First-principles data

## Ba2NiPt6P [#166]
r2SCAN results
occupation n_5p per Ba atom: 6.0
mean energy of the filled barium 5p states measured from the Fermi level: -13.31 eV
occupation n_3d per Ni atom: 8.7
mean energy of the filled nickel 3d states measured from the Fermi level: -1.84 eV
occupation n_5d per Pt atom: 9.1
mean energy of the filled platinum 5d states measured from the Fermi level: -3.14 eV

## YTe [#194]
r2SCAN+rVV10 results
distance between the nearest yttrium and tellurium atoms: 3.10 Å